Simulation summary

transition-state theory on optB88-vdW//r2SCAN+rVV10 (no better than guessing on published processes) gives the initial uptake of bis(ethylbenzene)molybdenum after the inhibitor (dimethylamino)trimethylsilane (100 Pa; a full layer wherever it stays) on W(110) (bare) against a-Si$_3$N$_4$ terminated by NH$_2$ at 4.3 per nm² and NH at 4.3 per nm² (precursor partial pressure 10 Pa) (remark: r2SCAN+rVV10 missed its lab check on sticking probabilities; first steps on ideal surfaces, not a film's selectivity; one patch of a glass that a learned potential made; the slab has a lower form; this approach missed its lab check on selectivity; uptake on Si3N4 is rough; uptake on W(110) is rough) an orders of magnitude by which uptake on W(110) is faster than on Si$_3$N$_4$ at 150 °C of -2.7, an orders of magnitude by which uptake on W(110) is faster than on Si$_3$N$_4$ at 250 °C of -2.2 and an orders of magnitude by which uptake on W(110) is faster than on Si$_3$N$_4$ at 350 °C of -1.8.